r2SCAN meta-GGA predicts that near-interfacial O_i defect in an a-ZrO2/a-Al2O3 stack (distance to interface 1 = 5.5 Å, in a-Al2O3, local coordination 2 Al + 1 O at q = 0, 4 Al at q = -2) (remark: one site in one model; a metastable level in HSE06; includes a wider rearrangement of the stack; not converged with the cell's size; the same calculation in HSE06 missed its lab check) has a transition level above valence band of amorphous ZrO2 (0/-1) of 0.86 eV.